Calculated properties

MN15-L gives a Re_Pt center (4-fold site) in trigonal platinum silicide (Pt2Si) in P31m, #157 (1 in every 18 substituted) a mean density of states in a window of roughly ±0.4 eV centred on E_F of 0.282 states/eV per atom.
GGA-PBEsol gives a Sb_Ge center in monoclinic Cu2GeSSe2 in Cm, #8 (1 in every 5 substituted) a mean density of states in a window of roughly ±0.4 eV centred on E_F of 0.279 states/eV per atom.
r2SCAN+SOC predicts that a neutral Sn vacancy (site 3 of 3) in La4PdSn3 in Pmm2 (32-atom cell) has a mean density of states in a window of roughly ±0.4 eV centred on E_F of 0.835 states/eV per atom.
vdW-DF3-opt1 predicts that rhombohedral intermetallic Sc4AgCu2Zn in R-3m, #166 has a mean density of states in a window of roughly ±0.4 eV centred on E_F of 0.914 states/eV per atom.
r²SCAN gives rhombohedral intermetallic IrPd3Al4 in R3, #146 a mean density of states in a window of roughly ±0.4 eV centred on E_F of 0.368 states/eV per atom.
HSE gives orthorhombic intermetallic Pd3Au2Cu3 in Pmmm, #47 a mean density of states in a window of roughly ±0.4 eV centred on E_F of 0.297 states/eV per atom.
r2SCAN+D3(BJ)+SOC gives cubic intermetallic LaScGa2 in Fm-3m, #225 a mean density of states in a window of roughly ±0.4 eV centred on E_F of 0.508 states/eV per atom.
GGA-PBEsol predicts that hcp Mg has a mean density of states in a window of roughly ±0.4 eV centred on E_F of 0.394 states/eV per atom.